Computed values

NO* on Si/Ti-terminated Ti₅Si₃(0001), slab cell with a surface area of 1.44 nm² / r2SCAN+rVV10//rev-vdW-DF2 (remark: not checked against measurements; run without spin, with rev-vdW-DF2's change with spin added; the program warned about an electronic state) / coverage-averaged adsorption energy at 0.7/nm², per adsorbate, negative when stable: -4.82 eV / coverage-averaged adsorption energy at 1.4/nm², per adsorbate, negative when stable: -4.82 eV / coverage-averaged adsorption energy at 4.2/nm², per adsorbate, negative when stable: -3.68 eV / coverage-averaged adsorption energy at 5.6/nm², per adsorbate, negative when stable: -3.37 eV / coverage-averaged adsorption energy at 6.9/nm², per adsorbate, negative when stable: -3.15 eV
adlayer of COD on Rh(100), 1.82 nm² cell, cod: 1,5-cyclooctadiene / rev-vdW-DF2 (remark: not checked against measurements) / coverage-averaged adsorption energy at 0.6/nm², per adsorbate, negative when stable: -2.39 eV / coverage-averaged adsorption energy at 1.1/nm², per adsorbate, negative when stable: -2.35 eV / coverage-averaged adsorption energy at 1.7/nm², per adsorbate, negative when stable: -2.18 eV / coverage-averaged adsorption energy at 2.2/nm², per adsorbate, negative when stable: -2.07 eV / coverage-averaged adsorption energy at 2.8/nm², per adsorbate, negative when stable: -1.85 eV / coverage-averaged adsorption energy at 3.9/nm², per adsorbate, negative when stable: -1.28 eV